Bi<sub>3</sub>Pt<sub>2</sub>Sb [R-3, No. 148] was studied in r2SCAN, where its mass density equals 12.55 g/cc, its energy relative to competing phases equals 24 meV/atom, its E<sub>coh</sub> per atom equals 3.76 eV atom⁻¹ and its DOS at the Fermi level equals 0.246 per eV per atom.

GeSiH<sub>3</sub> [P-3, No. 147] was studied in r2SCAN+rVV10, where its total magnetic moment per atom equals 0.0 μB/atom.

Within HSE06, GaO [Pbca, No. 61] is found to have a calculated band gap of 3.1 eV.

Within r2SCAN+U, Sn<sub>2</sub>Ti<sub>5</sub>Cu<sub>7</sub>Na<sub>14</sub>O<sub>28</sub> [P2/m, No. 10] is found to have a modulus of elasticity in shear of 64 GPa and a modulus of elasticity in tension of 158 GPa.

Within r2SCAN, a (101)-oriented surface of BeMgS<sub>2</sub> [I-42d, No. 122] is found to have a surface energy of 0.8 J m-2.

Within r2SCAN, HgPt<sub>2</sub>Sb [Pbcm, No. 57] is found to have a room-temperature resistivity of 17 μΩ-cm.

Sc3GeSe2 [Immm] was studied in r2SCAN, where its room-temperature resistivity equals 20 μΩ-cm.

Within r2SCAN+rVV10, PbCa<sub>2</sub>GeTe<sub>4</sub> [Cmmm, No. 65] is found to have a mass density of 5.81 g/cc, an energy relative to competing phases of 36 meV/atom and an E<sub>coh</sub> per atom of 3.77 eV atom⁻¹.

Within r2SCAN, a (110)-oriented surface of Mn<sub>2</sub>Cr<sub>3</sub>Li<sub>13</sub>Si<sub>10</sub>HF<sub>10</sub> [P4/mmm, No. 123] (spin-paired calculation) is found to have a surface energy of 1.0 J m-2.

Within Boltzmann equation in r2SCAN, with As's mass set to 31, CsRb4GeAs3 [Pnma] (temperature: 300, mass of: As, mass: 31.0) is found to have a share of κ<sub>lat</sub> due to interband phonon tunnelling at 300 K (r2SCAN, Boltzmann equation, mass substitution on one element) of 30.62 %, a relative weight of four-phonon processes in the scattering of heat-conducting phonons at 300 K after changing the mass of one atomic species (r2SCAN Boltzmann transport) of 14.3 %, a phonon MFP at 50% κ<sub>L</sub> accumulation at 300 K from the r2SCAN BTE with the atomic mass of one element modified of 13.9 nm, a r2SCAN phonon thermal conductivity in the a direction at 300 K from Boltzmann transport theory with one element's mass artificially altered of 0.31 W/(m·K), a b-axis lattice thermal conductivity at 300 K (BTE, r2SCAN) with the atomic mass of one element changed of 0.53 W/(m·K) and a κ<sub>L</sub> along c at 300 K (r2SCAN BTE, mass of one atomic species changed) of 0.41 W/(m·K).

ordered Ga<sub>0.8</sub>Al<sub>0.2</sub> [I4/m, No. 87] was studied in PBEsol, where its average volume per atom equals 17 Å3/atom.

GdMgRuB6 [Pmma] was studied in Boltzmann equation in r2SCAN, where its off-diagonal fraction κ<sub>OD</sub>/κ<sub>L</sub> at 300 K (BTE, r2SCAN) equals 1.34 % and its ⟨Γ/ω⟩ (phonon BTE, r2SCAN, 300 K) equals 0.45 %.

Within HSE06, perovskite HfSrS<sub>3</sub> is found to have a calculated band gap of 2.3 eV.

ordered Sr<sub>2</sub>Zr<sub>0.75</sub>Ti<sub>0.25</sub>GeO<sub>6</sub> [Pm-3m, No. 221] was studied in r2SCAN, where its mass density equals 5.77 g/cc, its energy relative to competing phases equals 10 meV/atom and its E<sub>coh</sub> per atom equals 6.03 eV atom⁻¹.

Within r2SCAN, Fe<sub>5</sub>B<sub>2</sub>Bi [I4/mcm, No. 140] is found to have a total magnetic moment per atom of 0.0 μB/atom.

β-MnSe was studied in r2SCAN, where its formation energy equals -0.9 eV atom⁻¹. As measured, MnSe (α, Fm-3m) has a formation enthalpy of -177.9 kJ/mol (298 K).

Within the Boltzmann equation for a metal (on r2SCAN's electron-phonon coupling, with PBEsol's spin-orbit correction), PtRhMg<sub>4</sub> [I422, No. 97] (spin-orbit: if heavy) is found to have a ρ<sub>ph</sub>(300 K) from r2SCAN with any SOC correction of 6.67 μΩ-cm, a ρ<sub>ph</sub>(300 K) along the best-conducting direction (r2SCAN, SOC-corrected where applicable) of 5.35 μΩ-cm, a ρ<sub>max</sub>/ρ<sub>min</sub> over directions (r2SCAN, SOC-corrected where applicable) of 2.48, an electronic mean free path ℓ at T = 300 K from r²SCAN, with any spin–orbit coupling correction included of 22.2 nm, a Drude relaxation time at 300 K of 23.2 fs and a r2SCAN resistivity of a square wire of width 8 nm at 300 K, including any spin-orbit correction of 22.7 μΩ-cm.

Bi<sub>3</sub>YO<sub>6</sub> [Ia-3, No. 206] was studied in HSE06, where its formation energy equals -1.7 eV atom⁻¹.

Within r2SCAN, the (310) surface of NaSrAlTiO5 [C2] is found to have a surface energy of 1.2 J m-2.

Au<sub>3</sub>Cs<sub>2</sub>Br [P-3m1, No. 164] was studied in rev-vdW-DF2, where its mass density equals 7.26 g/cc, its energy relative to competing phases equals 31 meV/atom and its DOS at the Fermi level equals 0.22 per eV per atom.

A (010)-oriented surface of MnCaSb<sub>3</sub> [Pbcm, No. 57] was studied in r2SCAN, where its surface energy equals 0.6 J m-2.

CuSi<sub>2</sub>O<sub>5</sub> [Pnma, No. 62] was studied in HSE06, where its calculated band gap equals 4.2 eV.

Within r2SCAN, Mn<sub>6</sub>TeO<sub>12</sub> [R-3, No. 148] is found to have a formation energy of -1.8 eV atom⁻¹.

Within PBEsol, with independent particles, AgRe<sub>2</sub>B<sub>3</sub> [P-3m1, No. 164] (gap: HSE06) is found to have a thickness for OD 3 at 193 nm of 48 nm, a real part of the film's complex refractive index at 193 nm of 1.95 and an optical constant k of the film at 193 nm of 2.19.